(100) TlFe2S2 surface in I4/mmm, no. 139, film 7.3 angstroms in thickness
functional: PBEsol
average DOS within approximately ±0.2 eV of the Fermi level: 0.609 states/eV per atom

Zn5S3Te2 in R3m, Bi substituting for S (site 3 of 3), 1 in 12
functional: LDA
remark: doubtful: the moment doesn't fit the electron count, so bands are partly filled on this k-mesh
calculated gap between the highest occupied and lowest unoccupied levels: 0.000 eV